* triclinic C19H14ClCuN3O [No. 2]: r2SCAN+rVV10 average Bader volume of N 13.0 Å^3, average Bader volume of H 6.5 Å^3, average Bader volume of Cu 11.0 Å^3, average Bader volume of C 10.8 Å^3, average Bader volume of O 15.1 Å^3, average Bader volume of Cl 31.9 Å^3
* La2ZrPt4Ge3 [P-4m2]: DFT (r2SCAN) average Bader volume of La 21.3 Å^3, average Bader volume of Zr 14.6 Å^3, average Bader volume of Pt 23.9 Å^3, average Bader volume of Ge 16.5 Å^3
* RbAgSnBr4 [P21/m]: r2SCAN+rVV10 average Bader volume of Rb 28.8 Å^3, average Bader volume of Ag 22.0 Å^3, average Bader volume of Sn 25.4 Å^3, average Bader volume of Br 37.2 Å^3
* monoclinic V5Zn2Ga2 [No. 12]: DFT (r2SCAN) average Bader volume of V 12.5 Å^3, average Bader volume of Zn 15.2 Å^3, average Bader volume of Ga 17.1 Å^3
* Sr3Ag3Zn8 [Immm]: DFT (r2SCAN) average Bader volume of Sr 18.9 Å^3, average Bader volume of Ag 22.9 Å^3, average Bader volume of Zn 20.2 Å^3
* monoclinic CsAuH4 [No. 15]: DFT (r2SCAN) average Bader volume of Cs 40.1 Å^3, average Bader volume of Au 31.5 Å^3, average Bader volume of H 11.5 Å^3
* orthorhombic VSnSb [No. 70]: DFT (r2SCAN) average Bader volume of V 12.3 Å^3, average Bader volume of Sn 23.7 Å^3, average Bader volume of Sb 25.1 Å^3
* La2Ce3AcN6 [C2/m]: DFT (r2SCAN) average Bader volume of La 20.2 Å^3, average Bader volume of Ce 18.1 Å^3, average Bader volume of Ac 22.9 Å^3, average Bader volume of N 15.8 Å^3
* Sr6Au5Bi [Cmmm]: DFT (r2SCAN) average Bader volume of Sr 19.9 Å^3, average Bader volume of Au 36.8 Å^3, average Bader volume of Bi 44.8 Å^3
* monoclinic CuNiF4 [No. 7]: r2SCAN+U average Bader volume of Cu 8.8 Å^3, average Bader volume of Ni 8.8 Å^3, average Bader volume of F 12.2 Å^3
* monoclinic La3RhZn [No. 12]: DFT (r2SCAN) average Bader volume of La 27.6 Å^3, average Bader volume of Rh 28.2 Å^3, average Bader volume of Zn 29.7 Å^3
* monoclinic K2SnAsH [No. 11]: r2SCAN+rVV10 average Bader volume of K 23.4 Å^3, average Bader volume of Sn 37.1 Å^3, average Bader volume of As 43.9 Å^3, average Bader volume of H 13.0 Å^3
* Ba(AsF6)F [P-1]: DFT (r2SCAN) average Bader volume of Ba 24.2 Å^3, average Bader volume of As 5.0 Å^3, average Bader volume of F 13.9 Å^3
* La4Bi2SbSe [P2/m]: r2SCAN+rVV10 average Bader volume of La 24.7 Å^3, average Bader volume of Bi 45.7 Å^3, average Bader volume of Sb 44.1 Å^3, average Bader volume of Se 36.9 Å^3
* trigonal Ba2YMn2F11 [No. 145]: r2SCAN+U average Bader volume of Ba 23.6 Å^3, average Bader volume of Y 12.2 Å^3, average Bader volume of Mn 10.4 Å^3, average Bader volume of F 14.5 Å^3
* orthorhombic Sc3Ag4Si4 [No. 71]: DFT (r2SCAN) average Bader volume of Sc 12.1 Å^3, average Bader volume of Ag 20.6 Å^3, average Bader volume of Si 20.0 Å^3